DFT results

LAK on r²SCAN geometries predicts that a Ga atom (neighbours O at 1.82, 1.86, 1.87 and 1.90 Å; nearest metal Zn at 2.98 Å; 4.54 Å from the defect) at an O vacancy (charge +1; the missing O was bonded to 1 Ga and 2 Zn; nearest metals Ga at 1.8 Å, Zn at 2.1 Å, Zn at 2.1 Å, Zn at 3.2 Å and Zn at 3.5 Å) in amorphous InGaZnO4 quenched at 3 K/ps (remark: not checked against measurements; a learned potential made the glass; the isotropic part lacks core polarization; this form is never the stable one in HSE06) has an A_iso(⁶⁹Ga) of 79.4 MHz, a smallest-magnitude principal value of the ⁶⁹Ga hyperfine tensor of 76.1 MHz, a ⁶⁹Ga hyperfine coupling A_yy (intermediate-magnitude principal value) of 76.5 MHz and a ⁶⁹Ga hyperfine tensor eigenvalue of greatest magnitude of 85.5 MHz.